DFT results

When regular Si–Si pair bond in the near-interface region of Si₄O₅N₂ on Si(001) (1.0 Å into the Si from interface 1, total charge 0, reaction: Si-Si + NH3 → Si-NH2 + H-Si) is calculated with HSE06 (remark: one path at one site in one model; not checked against measurements), the energy of the initial state relative to the neutral site alone and NH3 in the gas is 0.00 eV, the energy of the transition state relative to the neutral site alone and NH3 in the gas is 2.41 eV and the energy of the final state relative to the neutral site alone and NH3 in the gas is 0.74 eV.
When regular Si–Si pair bond in the near-interface region of SiO₂ on Si(001) (0.2 Å into the amorphous SiO2 from interface 2, total charge 0, reaction: Si-Si + NH3 → Si-NH2 + H-Si) is calculated with r2SCAN (remark: one path at one site in one model; the bonds that change differ from those named; not checked against measurements), the energy of the initial state relative to the neutral site alone and NH3 in the gas is -0.19 eV, the energy of the transition state relative to the neutral site alone and NH3 in the gas is 2.74 eV and the energy of the final state relative to the neutral site alone and NH3 in the gas is 1.92 eV.
When regular Ga-O bonding site near the all-amorphous interface of HfO₂ on InGa₃Zn₂O₈ (2.2 Å into the amorphous InGa3Zn2O8 from interface 1, total charge 0, reaction: Ga-O + NH3 → Ga-NH2 + H-O) is calculated with r²SCAN+rVV10 (remark: one path at one site in one model; not checked against measurements), the energy of the initial state relative to the neutral site alone and NH3 in the gas is -0.03 eV.
We ran HSE06 on regular Ga-O bonding site near the all-amorphous interface of Al₂O₃ on In₃GaZn₂O₈ (0.4 Å into the amorphous Al2O3 from interface 1, total charge 0, reaction: Ga-O + NH3 → Ga-NH2 + H-O) (remark: one path at one site in one model; not checked against measurements) and found that its energy of the initial state relative to the neutral site alone and NH3 in the gas is 0.40 eV.
We ran HISS on an O vacancy near the interface of amorphous SiO2 on amorphous InGaZnO4 (model 2) (5.4 Å into the amorphous SiO2 from interface 1, total charge 0, reaction: Si-Si + NH3 → Si-NH2 + H-Si) (remark: one path at one site in one model; not checked against measurements) and found that its energy of the initial state relative to the neutral site alone and NH3 in the gas is -0.30 eV, its energy of the transition state relative to the neutral site alone and NH3 in the gas is 2.51 eV and its energy of the final state relative to the neutral site alone and NH3 in the gas is 0.30 eV.
When a regular Hf-O bond near the interface of monoclinic HfO2(001) on amorphous SiO2 (0.3 Å into the monoclinic HfO2 from interface 1, total charge 0, reaction: Hf-O + NH3 → Hf-NH2 + H-O) is calculated with HSE06 (remark: one path at one site in one model; not checked against measurements), the energy of the initial state relative to the neutral site alone and NH3 in the gas is -0.72 eV, the energy of the transition state relative to the neutral site alone and NH3 in the gas is 1.50 eV and the energy of the final state relative to the neutral site alone and NH3 in the gas is 0.69 eV.
When a regular Si-O bond near the interface of HfO2/SiO2 on Si0.75Ge0.25(001) strained to Si (0.5 Å into the amorphous SiO2 from interface 1, the upper (001) face of Si0.75Ge0.25 against SiO2, total charge 0, reaction: Si-O + NH3 → Si-NH2 + H-O) is calculated with RPBE (remark: one path at one site in one model; not checked against measurements), the energy of the initial state relative to the neutral site alone and NH3 in the gas is -1.25 eV and the energy of the transition state relative to the neutral site alone and NH3 in the gas is 2.09 eV.
When regular In-O bonding site near the all-amorphous interface of Al₂O₃ on InGaZnO₄ (3.3 Å into the amorphous InGaZnO4 from interface 2, total charge 0, reaction: In-O + NH3 → In-NH2 + H-O) is calculated with r2SCAN (remark: one path at one site in one model; not checked against measurements), the energy of the initial state relative to the neutral site alone and NH3 in the gas is 0.13 eV, the energy of the transition state relative to the neutral site alone and NH3 in the gas is 1.11 eV and the energy of the final state relative to the neutral site alone and NH3 in the gas is 0.62 eV.